Computed values

interstitial C near the interface of nitrided SiO₂ on 4H-SiC(112̄0), 7.3 Å into the 4H-SiC from interface 2, bonded to 1 C + 2 Si at charge +2, bonded to 1 C + 3 Si at charge -2 / HSE06 (remark: one site in one model; this method missed its lab check) / isotropic C-13 hyperfine coupling of the atom with the most spin (charge state -1) 31.4 MHz
interstitial carbon close to the interface of Al₂O₃ with the (0001) face of 4H-SiC, 0.7 Å into the amorphous Al2O3 from interface 1, the Si face, (0001), of 4H-SiC against Al2O3, bonded to 1 C + 3 Si at charge +2, bonded to 4 Si at charge -2 / HSE06 (remark: one site in one model; its depth differs with its charge; this method missed its lab check) / isotropic C-13 hyperfine coupling of the atom with the most spin (charge state +1) 179.3 MHz
C on O's site with added H near the interface of amorphous Al2O3 on amorphous InGaZnO4, 0.1 Å into the amorphous InGaZnO4 from interface 2 / HSE06 (remark: one site in one model; its depth differs with its charge; this method missed its lab check) / isotropic C-13 hyperfine coupling of the atom with the most spin (charge state +2) 31.7 MHz